Formula	System	Functional	Remark	Ge 2p core-level shift relative to the same atom in the defect-free structure [eV]	Initial-state contribution to the Ge 2p core-level shift relative to the same atom without the defect [eV]	ΔEB^final(Ge 2p), screening term only, vs. the same atom without the defect [eV]
pseudomorphic Si0.5Ge0.5 on Si(001)	Ge atom (bonded to 4 Si at 2.40 to 2.60 Å; 3.6 Å from the defect's centre; 0.9 Å into the Si0.5Ge0.5 from the interface) at a Si vacancy (charge -2; 3.5 Å into the Si0.5Ge0.5 from the interface) in a stack	PBEsol ΔSCF on HSE06 geometries	atoms' shifts narrowly missed their lab check; one small model of the interface	-0.72	-0.63	-0.09